Computed values

When ordered Cs0.5Rb0.5Cl [P-3m1] (+3% biaxial strain in the (0001) plane) is calculated with vdW-DF-cx, the atomic volume is 39.5 Å^3/atom.

When ordered In0.2Ga0.8 [P4/nbm] is calculated with AM05, the heat of formation is 0.06 eV/atom.

When MgCd2CoO4 [Cm] is calculated with optB86b-vdW+U, the magnetic moment is 0.00 μB per atom.

When Zr2Ti2CoPt [C2/m] (-1% biaxial strain in the (100) plane) is calculated with PBEsol, the computed band gap Eg is 0.00 eV.

We ran PBEsol on ZnSnO3 [R32] (at 10 GPa) and found that its a-axis lattice constant is 5.202 angstrom, its unit cell dimension c is 13.89 angstrom, its crystallographic density Dx is 7.102 g cm⁻³, its mean distance to the closest neighbouring atom is 2.001 angstrom, its shortest bond length from Sn to its first coordination sphere is 2.014 angstrom and its first-shell Sn bond distance (max.) is 2.117 angstrom.

When Ti2NbMoC4 [P2/m] is calculated with PBE, the atomic volume is 10.5 Å^3/atom.

When Si3As4 [P-43m] (on the lattice of Ge3As4) is calculated with LDA, the Hill shear modulus is 37.05 GPa, the VRH Young's modulus is 89.33 GPa, the elastic tensor component C11 is 88.09 GPa, the elastic tensor component C12 is 31.80 GPa and the elastic tensor component C44 is 44.53 GPa.

When Cd3HgS4 [P3m1] (-2% uniaxial strain along [11-20]) is calculated with r2SCAN, the harmonic average of the effective mass of holes over crystal directions is 0.322 m0, the strain-induced change in total energy is 1.638 meV atom⁻¹ and the axial stress under uniaxial loading (tensile positive) is -0.947 GPa.

When PdCd3 [Pm-3m] (+3% uniaxial strain along [001]) is calculated with AM05, the electronic density of states near the Fermi level (within about 0.2 eV) is 0.305 states/eV per atom and the average band velocity magnitude at EF is 11.70 10⁵ m/s.

We ran PBE+D3(BJ) on a nanosheet of BaBrI (remark: doubtful) and found that its conduction band minimum below the vacuum level is 2.69 eV.

When natrite (Na2CO3) (+3.6% biaxial strain in the (100) plane) is calculated with r2SCAN, the electron effective mass is 0.61 m0.

As measured, Si (phase not stated) has a hole mass of 0.16 m_e (lowest hole mass). When hexagonal diamond Si is calculated with PBEsol, the harmonic average of the effective mass of holes over crystal directions is 0.262 m0.

We ran PET-OMat-S (machine-learned potential) on TiPtNi2Si4 [Pm] and found that its heat of formation is -0.42 eV/atom.

We ran PET-OMat-S (machine-learned potential) on TiSn3S8 [R-3m] (on the lattice of ZrSn3S8) and found that its lowest optical phonon frequency at Γ (imaginary shown as negative) is 20.46 cm⁻¹.

We ran PBEsol on Mg10AlAs [Amm2] and found that its computed band gap Eg is 0.00 eV.

We ran r2SCAN+D3(BJ) on ordered MoS0.5Se1.5 [P-3m1] and found that its computed band gap Eg is 0.67 eV.